Simulation summary

Within PBEsol at r²SCAN's lattice, the O–O complex (O<sub>C</sub>–O<sub>C</sub>) in beta-carborundum (3C polytype, charge +2, Cs symmetry, atom: the defect's O with the shorter distance to its nearest Si, with 3 Si as neighbours) is found to have a largest wavenumber from the one-atom partial Hessian (rest of the lattice frozen) of 529 cm-1.
The O–Sn complex (O<sub>As</sub>–Sn<sub>Ga</sub>) in gallium(III) arsenide (GaAs) (charge 0, C3v symmetry, atom: the defect's O, with 3 Ga as neighbours) was studied in r²SCAN, where its largest wavenumber from the one-atom partial Hessian (rest of the lattice frozen) equals 391 cm-1, its second-highest vibrational wavenumber from the single-atom partial Hessian (all other atoms frozen) equals 390 cm-1 and its lowest principal Einstein frequency of the atom with the rest of the lattice held fixed equals 237 cm-1.
Within r²SCAN, Ge on Ga's site next to interstitial N in wurtzite GaN [P63mc] (charge +1, C1 but nearly Cs symmetry, atom: the defect's N, with 1 N, 1 Ge and 1 Ga as neighbours) is found to have a largest wavenumber from the one-atom partial Hessian (rest of the lattice frozen) of 956 cm-1, a second-highest vibrational wavenumber from the single-atom partial Hessian (all other atoms frozen) of 770 cm-1 and a lowest principal Einstein frequency of the atom with the rest of the lattice held fixed of 269 cm-1.
The S–Sc complex (S<sub>O</sub>–Sc<sub>Hf</sub>) in monoclinic hafnium dioxide (charge +3, at a 3-fold site of O, C1 symmetry, atom: the defect's S, with 2 O, 1 Sc and 4 Hf as neighbours) was studied in RPBE at r²SCAN's lattice, where its largest wavenumber from the one-atom partial Hessian (rest of the lattice frozen) equals 469 cm-1.
Within r²SCAN, the Al–N complex (Al<sub>Zr</sub>–N<sub>O</sub>) in hafnium zirconate (HfZrO<sub>4</sub>) [Pc] (polar orthorhombic phase, Hf and Zr in alternate (001) planes, charge +3, at a 3-fold site of O, C1 symmetry, atom: the defect's Al, with 4 O, 1 N, 1 Hf and 1 Zr as neighbours) is found to have a largest wavenumber from the one-atom partial Hessian (rest of the lattice frozen) of 564 cm-1, a second-highest vibrational wavenumber from the single-atom partial Hessian (all other atoms frozen) of 470 cm-1 and a lowest principal Einstein frequency of the atom with the rest of the lattice held fixed of 368 cm-1.